First-principles data

We ran r²SCAN on As₂BeIn₂P₂Sn (001) in Fmm2, #42 and found that its E_surf is 0.8 J m⁻². When AsGa₃S₃ (010) in Cm, #8 is calculated with r2SCAN+rVV10, the E_surf is 0.6 J m⁻². We ran r2SCAN+rVV10 on the (100) surface plane of cesium bismuth telluride Cs₃BiTe₃ in Pnma, #62 and found that its E_surf is 0.2 J m⁻². We ran r²SCAN on Ag₂AuGe₂P₆Si₃ (010) in Cm, #8 and found that its E_surf is 1.0 J m⁻².